cesium nickel sulfide CsNi<sub>2</sub>S<sub>2</sub> (space group I4/mmm) / PBE / largest atomic moment: 0.49 μB / magnetisation: 0.15 T / size of the spin polarisation at Fermi level: 1 % / lead of parallel spins over the best other order: 0.0 meV per magnetic atom
strontium manganese iridium germanide Sr<sub>2</sub>MnIrGe<sub>2</sub> (space group P-4m2) / r²SCAN / largest atomic moment: 3.36 μB / magnetisation: 0.23 T / size of the spin polarisation at Fermi level: 11 % / lead of parallel spins over the best other order: 6 meV per magnetic atom
cubic perovskite YRh<sub>3</sub>B / r2SCAN+rVV10 (remark: the magnetic order is undecided) / largest atomic moment: 0.18 μB / magnetisation: 0.08 T / size of the spin polarisation at Fermi level: 4 % / lead of parallel spins over the best other order: 2 meV per magnetic atom
Re-Mn-Ir compound ReMn<sub>2</sub>Ir<sub>3</sub> (space group P4/mmm) / r²SCAN / largest atomic moment: 3.61 μB / magnetisation: 0.00 T / size of the spin polarisation at Fermi level: 0.0 % / lead of parallel spins over the best other order: -325 meV per magnetic atom